First-principles data

compound; system; method; remark; result
a-HfO2 slab with 6.7 surface OH per nm²; "HfCl4 adsorbed on a full inhibitor layer of butyl(dimethylamino)dimethylsilane (bound by SiMe2(nBu)(NMe2) + H* → SiC6H15* + C2H7N; 2.5 per nm²), less one molecule per cell,, 1.19 nm² supercell"; transition-state theory on r²SCAN+rVV10; "not checked against measurements; one patch of a glass that a learned potential made; with estimated vibrations"; "Arrhenius desorption activation energy of the intact molecule at 250 °C 1.62 eV; log10(A_des / s⁻¹) for molecular desorption at 250 °C 17.6; base-10 logarithm of the rate constant for desorption of the intact molecule in s⁻¹ at 150 °C -1.8; base-10 logarithm of the rate constant for desorption of the intact molecule in s⁻¹ at 250 °C 1.9; base-10 logarithm of the rate constant for desorption of the intact molecule in s⁻¹ at 350 °C 4.4"
clean (110) facet of W; "MoCl5 adsorbed on a full inhibitor layer of FC6H4NH2 (bound by FC6H4NH2 → C6H5NF* + ½ H2; 2.7 per nm²), 1.48 nm² supercell"; transition-state theory on r²SCAN+rVV10; "not checked against measurements; each molecule is taken to wait as the bound ion; it binds more strongly between the inhibitors; the adsorbed precursor is ionized, so this holds only at about one per cell; with estimated vibrations"; "Arrhenius desorption activation energy of the intact molecule at 400 °C 1.68 eV; log10(A_des / s⁻¹) for molecular desorption at 400 °C 16.8; base-10 logarithm of the rate constant for desorption of the intact molecule in s⁻¹ at 250 °C 0.6; base-10 logarithm of the rate constant for desorption of the intact molecule in s⁻¹ at 400 °C 4.3; base-10 logarithm of the rate constant for desorption of the intact molecule in s⁻¹ at 550 °C 6.5"